Calculated properties

[revTPSS] orthorhombic W₂BiSmO₉ in Pnma, #62: E_f = -2.3 eV per atom